| formula | case | theory | remark | log10 uptake-rate ratio, W(110) over Si3N4, at 150 °C (lower bound) | log10 uptake-rate ratio, W(110) over Si3N4, at 250 °C (lower bound) | log10 uptake-rate ratio, W(110) over Si3N4, at 350 °C (lower bound) | upper bound of log_10(r_W(110)/r_Si3N4), r = uptake rate, at 150 °C | upper bound of log_10(r_W(110)/r_Si3N4), r = uptake rate, at 250 °C | upper bound of log_10(r_W(110)/r_Si3N4), r = uptake rate, at 350 °C |
|---|---|---|---|---|---|---|---|---|---|
| bare W(110) versus amorphous Si3N4 with surface densities of 4.3 nm⁻² NH2 and 4.3 nm⁻² NH | initial uptake of dichlorobis(cyclopentadienyl)hafnium after the inhibitor acetic acid (100 Pa; a full layer wherever it stays), p_precursor = 10 Pa | transition-state theory on rev-vdW-DF2//r2SCAN+rVV10 (no better than guessing on published processes) | this method missed its lab check on sticking probabilities; first steps on ideal surfaces, not a film's selectivity; one patch of a glass that a learned potential made; the limits are for a further step that takes 1 s or no time; the reference surface relaxed to a lower form; the slab has a lower form; this approach missed its lab check on selectivity; uptake on Si3N4 is rough; uptake on W(110) may be too low | -40.4 | -32.5 | -27.2 | -25.8 | -20.7 | -17.3 |